The (001) surface plane of Nb<sub>2</sub>VC<sub>2</sub> (niobium vanadium carbide) [C2/m] (d<sub>slab</sub> = 16.5 Å) was studied in r2SCAN+D3(BJ)-ATM+SOC, where its E<sub>vac</sub> − E<sub>F</sub> equals 3.21 eV.
Within r2SCAN-L, the (0001) surface of SnNi2Se3 [P-3m1] (5.1 Å film) is found to have an E<sub>vac</sub> − E<sub>F</sub> of 4.13 eV.
Within DFT-PBEsol, the (001) surface plane of YAuSi (yttrium gold silicide) [Pnma] (d<sub>slab</sub> = 15.4 Å) is found to have an E<sub>vac</sub> − E<sub>F</sub> of 3.16 eV.
Within HSE06+D3(BJ), a two-dimensional crystal of ZrCl (zirconium chloride) [P-3m1] (2-layer stack) is found to have an E<sub>vac</sub> − E<sub>F</sub> of 4.43 eV.
Within DFT-PBEsol, a neutral Te vacancy in a sheet of RhTeBr (36-atom cell) (remark: doubtful) is found to have an E<sub>vac</sub> − E<sub>F</sub> of 5.59 eV.
The (110) surface plane of SrIrCuO<sub>5</sub> (strontium iridium copper oxide) [C2/c] (d<sub>slab</sub> = 10.1 Å) was studied in DFT-PBEsol (remark: doubtful), where its E<sub>vac</sub> − E<sub>F</sub> equals 4.50 eV.
A thin film exposing the (001) face of intermetallic YCoAl<sub>2</sub> (thickness ≈ 14 Å, Ge substituted for the outermost Al) was studied in DFT (LDA), where its E<sub>vac</sub> − E<sub>F</sub> equals 4.30 eV.
A thin film exposing the (0001) face of Au<sub>3</sub>Sb<sub>2</sub> (gold antimonide) (roughly 8 angstroms thick) was studied in HISS (remark: doubtful: the k-mesh, or the interpolation on it, may be too coarse), where its E<sub>vac</sub> − E<sub>F</sub> equals 4.09 eV.